Calculated properties

| Compound | Symmetry | Case | Method | Result |
|---|---|---|---|---|
| Ti2CSb (11-20) | R-3m | 9.6 Å film | r2SCAN | mean distance to the nearest neighbour 2.293 Å; distance between the film's outermost nuclei 8.764 Å; shortest distance between two atoms 2.030 Å |
| MnNbO4 (100) | I-4m2 | 5.8 Å film | PBEsol | mean distance to the nearest neighbour 1.855 Å; distance between the film's outermost nuclei 5.865 Å; shortest distance between two atoms 1.718 Å |
| PdAu4Ag3 | - | film, in (100) orientation,, about 10 Å thick ({110} on the underlying tetragonal axes), with Li for the outermost Ag | PBEsol | mean distance to the nearest neighbour 2.794 Å; height between the outermost atoms 8.292 Å; distance from a replaced site to the nearest atom of the rest of the film 2.801 Å |
| WRhPtNi (100) | I-4m2 | 5.7 Å film | r2SCAN | mean distance to the nearest neighbour 2.562 Å; distance between the film's outermost nuclei 3.943 Å; shortest distance between two atoms 2.535 Å |
| TaMo8 (100) | I4/mmm | 9.4 Å film | r2SCAN | mean distance to the nearest neighbour 2.626 Å; distance between the film's outermost nuclei 7.668 Å; shortest distance between two atoms 2.527 Å |
| Ti2RuCoSi2 (100) | Pmn21 | 7.6 Å film | r2SCAN | mean distance to the nearest neighbour 2.341 Å; distance between the film's outermost nuclei 6.193 Å; shortest distance between two atoms 2.167 Å |
| NiAs-type AlP (11-20) | - | 8.9 Å film | r2SCAN | mean distance to the nearest neighbour 2.423 Å; distance between the film's outermost nuclei 7.757 Å; shortest distance between two atoms 2.375 Å |
| Mn4Co3Ni (100) | I4/mmm | 6.0 Å film | r2SCAN | mean distance to the nearest neighbour 2.460 Å; distance between the film's outermost nuclei 4.148 Å; shortest distance between two atoms 2.448 Å |
| TiGe2 | - | (0001) film, about 11 Å thick, with Hf for the outermost Ti | PBEsol | mean distance to the nearest neighbour 2.670 Å; height between the outermost atoms 9.117 Å; distance from a replaced site to the nearest atom of the rest of the film 2.711 Å |
| HfTiAuN (001) | Cmcm | 6.4 Å film | r2SCAN | mean distance to the nearest neighbour 2.281 Å; distance between the film's outermost nuclei 4.588 Å; shortest distance between two atoms 2.039 Å |
| Hf2ZrSe6 | C2/m | sheet, 2 layers | r2SCAN+D3(BJ) | mean distance to the nearest neighbour 2.666 Å; height between the outermost atoms 9.352 Å; mean spacing of the layers 6.221 Å |
| rocksalt AgF (001) | - | 12.2 Å film | PBEsol | mean distance to the nearest neighbour 2.435 Å; distance between the film's outermost nuclei 9.998 Å; shortest distance between two atoms 2.408 Å |
| AgMnBr3 (010) | C2/m | 12.2 Å film | HSE06 | mean distance to the nearest neighbour 2.582 Å; distance between the film's outermost nuclei 11.12 Å; shortest distance between two atoms 2.477 Å |
| Tm2Pd2In (100) | P4/mbm | 3.8 Å film | PBEsol | mean distance to the nearest neighbour 2.672 Å; distance between the film's outermost nuclei 2.794 Å; shortest distance between two atoms 2.612 Å |
| BeTlCl3 (110) | C2/m | 13.5 Å film | HSE06 | mean distance to the nearest neighbour 2.235 Å; distance between the film's outermost nuclei 12.30 Å; shortest distance between two atoms 1.945 Å |
| LaCuS2 (100) | Pnma | 21.5 Å film | HSE06 | mean distance to the nearest neighbour 2.441 Å; distance between the film's outermost nuclei 20.08 Å; shortest distance between two atoms 2.297 Å |
| InCrS3 | Cmc21 | 2D form, 2 layers | r2SCAN+rVV10 | mean distance to the nearest neighbour 2.429 Å; height between the outermost atoms 15.53 Å; mean spacing of the layers 8.939 Å |
| CaLaCuTe3 (010) | P21/m | 4.3 Å film | HSE06 | mean distance to the nearest neighbour 2.822 Å; distance between the film's outermost nuclei 3.484 Å; shortest distance between two atoms 2.585 Å |
| Ni4Zn3Ge (100) | I4/mmm | 5.7 Å film | r2SCAN | mean distance to the nearest neighbour 2.413 Å; distance between the film's outermost nuclei 4.270 Å; shortest distance between two atoms 2.317 Å |
| Sn2Te3 | Pnma | 2D form, 2 layers | r2SCAN+rVV10 | mean distance to the nearest neighbour 2.942 Å; height between the outermost atoms 15.77 Å; mean spacing of the layers 8.154 Å |
| MgMo4Ir5 (110) | P4/mmm | 7.8 Å film | r2SCAN | mean distance to the nearest neighbour 2.625 Å; distance between the film's outermost nuclei 6.830 Å; shortest distance between two atoms 2.574 Å |
| BaNiSn (001) | P213 | 13.7 Å film | r2SCAN | mean distance to the nearest neighbour 2.634 Å; distance between the film's outermost nuclei 12.01 Å; shortest distance between two atoms 2.416 Å |
| Cd3SnSe4 (100) | I-42m | 6.2 Å film | HSE06 | mean distance to the nearest neighbour 2.530 Å; distance between the film's outermost nuclei 6.771 Å; shortest distance between two atoms 2.460 Å |
| LaCoGeN (100) | P4/nmm | 9.6 Å film | r2SCAN | mean distance to the nearest neighbour 2.130 Å; distance between the film's outermost nuclei 8.094 Å; shortest distance between two atoms 1.918 Å |